Cu₂InBSe₄ (I4̄) | r²SCAN shifted to the HSE06 gap | refractive index n (λ → ∞): 2.86 | high-frequency dielectric constant ε∞: 8.18 | index of refraction at 589 nm: 3.26 | optical birefringence (λ → ∞): 0.010 | birefringence at 589 nm: 0.047 | lowest photon energy with direct absorption coefficient α_dir ≥ 1 μm⁻¹: 1.75 eV